DFT results

B3LYP-D4/C-PCM with 12 explicit outer waters run on aqueous [Ru(NH3)(H2O)5]⁴⁺, octahedral, triplet finished: avg. d(Ru–NH3) = 2.067 Å, average ruthenium–water bond length = 1.991 Å, number of H-bonds donated by the solute to the outer waters = 11, count of accepted hydrogen bonds from outer-sphere water = 1
B3LYP-D4/C-PCM with 12 explicit outer waters run on aqueous [Ru(NH3)4(H2O)2]²⁺, octahedral, singlet finished: avg. d(Ru–NH3) = 2.129 Å, average ruthenium–water bond length = 2.208 Å, number of H-bonds donated by the solute to the outer waters = 7, count of accepted hydrogen bonds from outer-sphere water = 2